Calculated properties

At the HSE06 hybrid DFT level, PtCo3Rh2Al6 intermetallic [#38] (remark: doubtful: it includes the strain energy of another functional's geometry) shows an energy relative to the composition-weighted average of PtCo5Al6 and PtRh5Al6 in their Cmmm forms of -39.08 meV/atom.
According to HSE06 hybrid DFT, PtCoRh4Al6 intermetallic [#38] (remark: doubtful: it includes the strain energy of another functional's geometry) has an energy relative to the composition-weighted average of PtCo5Al6 and PtRh5Al6 in their Cmmm forms of 31.39 meV/atom.